Calculated properties

crystal, symmetry, system, method, remark, result, experiment
Al2AsSb, Cm, -, PBEsol, -, average volume per atom 20.4 Å³/atom, -
Si2GeSn, "P3m1, no. 156", "magnesium substituting for tin, doped with 25% magnesium", TPSS, -, electronic density of states near the Fermi level (within about 0.4 eV) 0.173 states/eV per atom, -
rutile TiO2, -, "(110) slab, 6.4 Å slab", PBEsol, doubtful: it includes the strain energy of another functional's geometry, surface energy per unit area 0.41 J/m^2, "TiO2 (rutile, P42/mnm): mean surface energy = 2.2 J/m² (calorimetry)"
Y2GaInN4, "R-3m, no. 166", "(11-20) slab, 5.0 Å slab", HSEsol, -, calculated VBM–CBM gap 0.76 eV, -
Nb2CN, Imm2, "(100) surface, 4.5 Å film", PBE, -, avg. NN distance r_NN 2.102 angstrom; film thickness measured between the outermost atomic centers 2.789 angstrom; shortest interatomic distance 2.034 angstrom, -
W, -, -, PBEsol, -, electronic density of states near the Fermi level (within about 0.4 eV) 0.471 states/eV per atom; G_VRH 157.7 GPa; Hill Young's modulus E_H 407.1 GPa; single-crystal elastic constant C11 546.2 GPa; single-crystal elastic constant C12 214.1 GPa; single-crystal elastic constant C44 152.3 GPa, "shear modulus = 160 GPa (bcc, polycrystal), Young's modulus = 400 GPa (bulk), C11 = 523.3 GPa (single crystal, 300 K, adiabatic), C12 = 198 GPa (bcc), C44 = 151 GPa (bcc, single crystal, 298 K)"
PtS2, -, ultrathin sheet, PBE, -, lattice constant a 3.571 angstrom; avg. NN distance r_NN 2.400 angstrom; thickness between the outermost atoms 2.456 angstrom; mean bond length at the S site for 3-fold coordination 2.400 angstrom, -
Sn3SeTe2, "P-3m1, no. 164", "neutral tellurium self-interstitial, 24-atom supercell, referenced to the pure elements", r2SCAN, -, formation energy 2.52 eV, -
In2GaAlO6, "P-6m2, no. 187", "tin substituting for indium, substitution level 1/6", MACE-MPA-0 (machine-learned potential), -, ΔE_sub 0.33 eV, -
Na4Li2MnBrCl7, "Pmm2, no. 25", small pair separation, SevenNet-l3i5 (machine-learned potential), -, pair association energy (negative favors association) -0.010 eV, -
NbSi2C3, "I-4m2, no. 119", -, r2SCAN, doubtful, electronic density of states near the Fermi level (within about 0.4 eV) 0.388 states/eV per atom, -
rhombohedral BN, -, "ultrathin sheet, layer number N = 1", vdW-DF-C09, -, CBM depth below vacuum 1.49 eV, "BN (cubic, F-43m): electron affinity = -0.3 eV"